Formula & Symmetry & Case & Method & Remark & Result \\
\hline
Mg6TiO8 & Fm-3m & neutral oxygen vacancy (VO) (6-fold site), 30-atom cell, from the pure elements & DFT-r2SCAN & - & formation energy 7.4 eV \\
Pd5Au6 & C2/m & - & DFT-HSE06 & - & density of states within about 0.4 eV of the Fermi level 0.400 states/eV per atom \\
ordered InP0.2As0.2Sb0.6(010) surface & Imm2 & 4.5 Å film & DFT-r2SCAN & - & electron affinity 3.9 eV \\
IrSn4(100) surface & P4/nbm & 6.3 Å film & DFT-HSE06 & doubtful: it includes the strain energy of another functional's geometry & surface energy 0.7 J/m2 \\